* WHf3Se5Te3 (#156): rVV10 D(E) averaged from about 0.4 eV below to about 0.4 eV above EF 0.374 states/eV per atom